Calculated properties

Task: estimate the ωB97X-D3(BJ) result for gaseous InH3(NCMe)⁻ (doublet, in loosely held pieces, anion of: (acetonitrile)trihydridoindium).
Answer: In partial atomic charge (Hirshfeld) -0.22 e and In Hirshfeld spin population 0.82

Q: What does harmonic transition-state theory on r²SCAN+rVV10//rev-vdW-DF2 give for SiH₂OH(ads) → SiH₂(ads) + OH(ads) on Ru(101̄5) (remark: the same calculation in rev-vdW-DF2 missed its lab check on barriers; the barrier may be far too high, as the path may not begin at the reactant's lowest pose)?
A: The log10 of the reverse rate constant in s⁻¹ at 300 °C, per site at unit coverages is 2.5.

Q: What does r2SCAN give for an O atom (bonded to 1 In, 1 Ga and 1 Zn; 3.18 Å from the defect) at an O vacancy holding one H (charge +1; as H on metal; the missing O was bonded to 1 In, 1 Ga and 2 Zn; nearest metals Zn at 1.9 Å, Zn at 2.0 Å, Ga at 2.9 Å, Ga at 3.0 Å and In at 3.7 Å) in amorphous In-Ga-Zn-O (In:Ga:Zn = 4:2:3) (remark: such values missed their lab check; a learned potential made the glass; includes a lasting rearrangement of the glass)?
A: The C_Q(¹⁷O) is 5.83 MHz and the asymmetry parameter η of the electric field gradient tensor is 0.26.

Q: What does r²SCAN-D4 on a saddle from the learned potential OrbMol-v2 give for the abstraction reaction RhF₆ + H → RhF₅ + HF in the gas phase (remark: not checked against measurements; DFT didn't confirm this saddle)?
A: The transition-state electronic energy relative to the separated reactants (triplet path) is 26.0 kJ/mol.

Q: What does r²SCAN+rVV10 give for a single Mo adatom atop a coherently strained Nb monolayer on Mo(110) (remark: not checked against measurements; the added element's arrangement is assumed)?
A: The hopping barrier along the easiest diffusion direction is 0.301 eV.

Task: estimate the ωB97M-V//ωB97X-D3(BJ) result for gaseous ReOCl2 (name: dichlorooxorhenium).
Answer: energy of the relaxed anion relative to the anion at the neutral geometry -0.12 eV

Q: What does r²SCAN+rVV10 on rescaled rev-vdW-DF2 geometries give for a substitutional Si impurity at a lattice site 1.2 Å beneath the (110) surface of Cu (remark: the same calculation in rev-vdW-DF2 missed its lab check on pure metals)?
A: The substitutional formation energy E_form (Si supplied by solid silicon, Cu removed to solid copper) is -0.47 eV and the energy change on moving the impurity to this site from an equivalent site 3.7 Å below the surface is -0.18 eV.

Task: estimate the HSE06 (partly with r²SCAN force constants) + T-matrix and Boltzmann transport result for interstitial Cu in zinc-blende InP [F-43m] (charge +1, no free-carrier scattering, 1e20 defects/cm³) (remark: the same calculation in r2SCAN missed its lab check on dopants that give free carriers; the defect's scattering is probably a little low; rough, as it relaxed to another structure than r2SCAN's; that move may be an artifact of one k-point).
Answer: kL (T = 300 K, boundary scattering length 20 nm) 3.92 W/m·K, kL (T = 300 K, boundary scattering length 100 nm) 8.68 W/m·K and kL (T = 300 K, boundary scattering length 1000 nm) 16.9 W/m·K

Task: estimate the HSE06 ΔSCF on r²SCAN geometries result for an O atom (of a hydroxyl; neighbours Zn at 2.15 Å (which has 3 O), In at 2.18 Å (6 O), In at 2.37 Å (5 O); H at 0.977 Å; 0.98 Å from the defect) at interstitial H (charge -1; as a hydroxyl; nearest metals Ga at 2.4 Å, In at 2.5 Å, Zn at 2.5 Å, In at 2.8 Å and In at 2.8 Å) in amorphous InGaZnO4 (cooled at 270 K/ps) (remark: a learned potential made the glass; metals trap two of the electrons, and in HSE06 such forms are almost never as stable as charge +1; includes a lasting rearrangement of the glass; without the cell's charged background, about 0.2 eV higher per unit of positive charge).
Answer: XPS chemical shift ΔEb of the O 1s level relative to its mean in the defect-free film 0.98 eV

Task: estimate the r²SCAN-D4//ωB97X-D3(BJ) result for the gas-phase dissociative ionization e⁻ + SiF4(py) → SiF4⁺ + pyridine + 2 e⁻ (py: pyridine) (remark: not checked against measurements).
Answer: 0 K thermochemical limit for the reaction 15.15 eV

Task: estimate the HSE06-D3(BJ)//r²SCAN+rVV10 result for the etch step (*Si)2(*SiH)SiH + H(g) → (*Si)(*SiH)SiH2 + *Si (H• breaking the Si-Si back bond; doped with As; As in place of a subsurface Si, two bonds from the site) on Si(100)-(2×1):H with one H per dimer atom (simulation box with 1.18 nm² in-plane area) (remark: for very heavy doping, and the dopant's effect is uncertain by about 0.1 eV; its k-points omit Γ, so the gap may be too wide).
Answer: theoretical electronic band gap of the product-adsorbed thin slab, with surface states included 1.40 eV

Q: What does r²SCAN+rVV10//rev-vdW-DF2 give for the surface reaction hfac(ads) + H₂O(ads) → Hhfac(ads) + OH(ads) on Ir(111) (Hhfac: hexafluoroacetylacetone (enol), hfac: hexafluoroacetylacetonate) (remark: not checked against measurements)?
A: The reaction energy with each species adsorbed separately is 0.21 eV.